Calculated properties

crystal  space group  theory  total magnetic moment per atom [μ_B/atom]
SnNb2O6  P-3  DFT-r2SCAN  0.0
Ca3NiPd  C2/m  DFT-r2SCAN  0.0
CuBO2  R-3m  DFT-r2SCAN  0.0
L10 CuAu  P4/mmm  DFT-r2SCAN  0.0